r2SCAN+rVV10 predicts that monoclinic (P21/c) ZrO2 with Gd on 6.25% of the cation sites, Ti on 3.12% of the cation sites and compensating vacancies on 1.56% of the O sites (stress-free, one quasi-random Zr29Gd2TiO63 cell) has a monoclinic angle of 99.1 degrees and a volume per cation site of 35.37 Å³.
r2SCAN+rVV10 predicts that ZrO2:Nd (18.8 cat%) in the monoclinic P21/c phase with compensating V_O on 4.69% of sites (stress-free, one quasi-random Zr26Nd6O61 cell) has a monoclinic angle of 97.2 degrees and a volume per cation site of 36.52 Å³.
r2SCAN+rVV10 gives monoclinic P21/c ZrO2 with Ce replacing 12.5% of the cations, the Ce filling neighbouring cation planes one after another, normal to the polar phase's c axis (stress-free, Zr28Ce4O64 cell) a monoclinic angle of 98.7 degrees and a volume per cation site of 35.97 Å³.
r2SCAN+rVV10 predicts that P21/c ZrO2 with 3.12% of the cations replaced by Mg and 6.25% by Nb (stress-free, one quasi-random Zr29Nb2MgO64 cell) has a monoclinic angle of 99.1 degrees and a volume per cation site of 34.74 Å³.
r2SCAN+rVV10 gives Hf0.5Zr0.5O2:Al (18.8 cat%) in the monoclinic P21/c phase with compensating V_O on 4.69% of sites (stress-free, one quasi-random Hf13Zr13Al6O61 cell) a monoclinic angle of 97.6 degrees and a volume per cation site of 33.27 Å³.
r2SCAN+rVV10 gives ZrO2 in the monoclinic P21/c structure, Al content 6.25% of cation sites, oxygen-vacancy content 1.56% compensating and 1.56% uncompensated, per oxygen site (stress-free, one quasi-random Zr30Al2O62 cell) a monoclinic angle of 99.3 degrees and a volume per cation site of 34.72 Å³.
r2SCAN+rVV10 gives P21/c Hf0.5Zr0.5O2 with 6.25% of the cations replaced by Y and 6.25% by Ta (clamped to the polar phase's (001) plane at 0% biaxial strain, in its own lowest orientation, one quasi-random Hf14Zr14Y2Ta2O64 cell) a monoclinic angle of 98.6 degrees, a volume per cation site of 34.54 Å³ and a mean in-plane stress (positive if tensile) of -0.8 GPa.
r2SCAN+rVV10 gives monoclinic (P21/c) HfO2 with Te on 12.5% of the cation sites (stress-free, one quasi-random Hf28Te4O64 cell) a monoclinic angle of 99.1 degrees and a volume per cation site of 35.13 Å³.
r2SCAN+rVV10 predicts that Si-doped monoclinic Hf0.5Zr0.5O2 (P21/c) with 18.8% of cation sites substituted (stress-free, one quasi-random Hf13Zr13Si6O64 cell) (remark: the monoclinic phase is strongly distorted) has a monoclinic angle of 96.8 degrees and a volume per cation site of 33.59 Å³.
r2SCAN+rVV10 predicts that monoclinic (P21/c) Hf0.5Zr0.5O2 with Gd on 12.5% of the cation sites, Ti on 6.25% of the cation sites and compensating vacancies on 3.12% of the O sites (stress-free, one quasi-random Hf13Zr13Gd4Ti2O62 cell) has a monoclinic angle of 99.0 degrees and a volume per cation site of 35.12 Å³.
r2SCAN+rVV10 gives HfO2:Be (9.38 cat%) in the monoclinic P21/c phase with compensating V_O on 4.69% of sites (stress-free, one quasi-random Hf29Be3O61 cell) a monoclinic angle of 99.1 degrees and a volume per cation site of 34.16 Å³.
r2SCAN+rVV10 predicts that ZrO2 in the monoclinic P21/c phase with cation-site fractions of 12.5% Al and 6.25% Si and a compensating O-site vacancy fraction of 3.12% (stress-free, one quasi-random Zr26Al4Si2O62 cell) has a monoclinic angle of 99.1 degrees and a volume per cation site of 33.95 Å³.
r2SCAN+rVV10 predicts that Ce-doped monoclinic HfO2 (P21/c) with 6.25% of cation sites substituted (clamped to the polar phase's (001) plane at +3% biaxial strain, in its own lowest orientation, one quasi-random Hf30Ce2O64 cell) has a monoclinic angle of 99.4 degrees, a volume per cation site of 35.37 Å³ and a mean in-plane stress (positive if tensile) of 3.9 GPa.
r2SCAN+rVV10 predicts that HfO2:Fe (6.25 cat%) in the monoclinic P21/c phase with compensating V_O on 1.56% of sites (stress-free, one quasi-random Hf30Fe2O63 cell) has a monoclinic angle of 99.3 degrees, a volume per cation site of 34.11 Å³ and a net spin moment of the cell (from a start with parallel spins) of 10 μB.
r2SCAN+rVV10 gives Hf0.5Zr0.5O2:Mn (3.12 cat%) in the monoclinic P21/c phase with compensating V_O on 1.56% of sites (stress-free, one quasi-random Zr16Hf15MnO63 cell) a monoclinic angle of 99.3 degrees, a volume per cation site of 34.67 Å³ and a net spin moment of the cell (from a start with parallel spins) of 5 μB.
r2SCAN+rVV10 gives Hf0.5Zr0.5O2 in the monoclinic P21/c phase with cation-site fractions of 12.5% Y and 6.25% Ce and a compensating O-site vacancy fraction of 3.12% (stress-free, one quasi-random Hf13Zr13Y4Ce2O62 cell) (remark: the monoclinic phase is strongly distorted) a monoclinic angle of 98.1 degrees and a volume per cation site of 35.72 Å³.
r2SCAN+rVV10 predicts that P21/c Hf0.5Zr0.5O2 with 6.25% of the cations replaced by Ca and 12.5% by Nb (stress-free, one quasi-random Hf13Zr13Nb4Ca2O64 cell) has a monoclinic angle of 99.2 degrees and a volume per cation site of 34.55 Å³.
r2SCAN+rVV10 gives Hf0.5Zr0.5O2 in the monoclinic P21/c phase with cation-site fractions of 12.5% Al and 6.25% Ge and a compensating O-site vacancy fraction of 3.12% (stress-free, one quasi-random Hf13Zr13Al4Ge2O62 cell) a monoclinic angle of 98.8 degrees and a volume per cation site of 33.78 Å³.
r2SCAN+rVV10 predicts that monoclinic (P21/c) ZrO2 (clamped to the polar phase's (011) plane at +3% biaxial strain, in its own lowest orientation) has a monoclinic angle of 95.1 degrees, a volume per cation site of 33.86 Å³ and a mean in-plane stress (positive if tensile) of 0.1 GPa.
r2SCAN+rVV10 predicts that HfO2:B (12.5 cat%) in the monoclinic P21/c phase with compensating V_O on 3.12% of sites (stress-free, one quasi-random Hf28B4O62 cell) has a monoclinic angle of 98.7 degrees and a volume per cation site of 34.05 Å³.
r2SCAN+rVV10 gives HfO2 in the monoclinic P21/c phase with cation-site fractions of 6.25% La and 6.25% Sc and a compensating O-site vacancy fraction of 3.12% (stress-free, one quasi-random Hf28La2Sc2O62 cell) a monoclinic angle of 97.9 degrees and a volume per cation site of 34.74 Å³.
r2SCAN+rVV10 gives ZrO2:Ca (3.12 cat%) in the monoclinic P21/c phase with compensating V_O on 1.56% of sites (clamped to the polar phase's (001) plane at -2% biaxial strain, in its own lowest orientation, one quasi-random Zr31CaO63 cell) a monoclinic angle of 97.8 degrees, a volume per cation site of 34.15 Å³ and a mean in-plane stress (positive if tensile) of -9.5 GPa.
r2SCAN+rVV10 gives P21/c Hf0.5Zr0.5O2 with 12.5% of the cations replaced by Al and 12.5% by Nb (stress-free, one quasi-random Hf12Zr12Al4Nb4O64 cell) a monoclinic angle of 98.3 degrees and a volume per cation site of 33.62 Å³.
r2SCAN+rVV10 gives HfO2 with the monoclinic P21/c crystal structure (clamped to the polar phase's (011) plane at -3% biaxial strain, in its own lowest orientation) a monoclinic angle of 97.9 degrees, a volume per cation site of 34.64 Å³ and a mean in-plane stress (positive if tensile) of 1.3 GPa.